Calculated properties

* glassy GeSe, reaction Ge-Se + H2O → Ge-OH + H-Se of one molecule with one Ge-Se bond, IS, molecule beside a single 2.52 Å bond chosen for low E<sub>TS</sub>, 3 Se around the attacked Ge and 2 Ge around the leaving Se, whose other bond lies at 89° to this one: r²SCAN+rVV10 (remark: a learned potential made the glass) attacked-Ge Bader charge 0.71 e, Bader charge of the leaving selenium -0.55 e, net atomic charge of the molecule's O from Bader analysis -1.25 e, atoms-in-molecules (AIM) net charge of the transferred hydrogen 0.59 e
* glassy GeS<sub>2</sub>, reaction Ge-S + HBr → Ge-Br + H-S of one molecule with one Ge-S bond, before reaction, molecule next to a 2.27 Å scissile bond chosen as representative, where the attacked germanium has 4 S ligands and the leaving sulfur binds 2 Ge at 82° to the bond: r²SCAN+rVV10 (remark: a learned potential made the glass) attacked-Ge Bader charge 1.38 e, Bader charge of the leaving sulfur -0.72 e, net atomic charge of the molecule's Br from Bader analysis -0.28 e, atoms-in-molecules (AIM) net charge of the transferred hydrogen 0.21 e